DFT results

spinel CuCo2O4, neutral F_i center, pure-element reservoirs, 28-atom supercell; N12 (remark: doubtful: it includes the strain energy of another functional's geometry); formation energy: 0.52 eV
Hg3STe2 in C2; HSE06 hybrid DFT; calculated widest gap near the Fermi level: 1.444 eV; calculated gap between filled and empty levels: 1.444 eV
LaRu2Ge2 in I4/mmm, (100) surface, 8.5 Å film; PET-OMat-S (machine-learned potential); surface energy: 1.65 J/m²
InGeTe3 in P2_1/m; HSE06 hybrid DFT; density of states within about 0.2 eV of the Fermi level: 0.263 states/eV per atom
Pd5Cu2Sb in Fmmm, Bi_Sb center, sublattice concentration 1/4; r2SCAN meta-GGA; substitution energy: 0.85 eV
Sr3Ir2Ga4 in C2/m, La_Sr center (15-fold site), sublattice concentration 1/12; HISS; density of states within about 0.4 eV of the Fermi level: 0.456 states/eV per atom
TaNb2Al9 in C2/m; BEEF-vdW; density of states within about 0.4 eV of the Fermi level: 0.175 states/eV per atom
TlMnAlF6 in P312, neutral H_i center, pure-element reservoirs, 27-atom supercell; r2SCAN+rVV10; formation energy: 1.60 eV
Cu2HfSe2Te(110) surface in C2/m, 11.5 Å thick layer; DFT (PBEsol); calculated band gap: 0.75 eV
Cs2LiMnH6 in P-3m1; r2SCAN meta-GGA; largest spin moment on one atom: 2.083 μB
Pd2NiSn4 in R-3m; r2SCAN meta-GGA; density of states within about 0.4 eV of the Fermi level: 0.363 states/eV per atom
K2PbSnAs2 in P3m1, (11-20) surface, 6.3 Å film; TM; electron affinity: 2.71 eV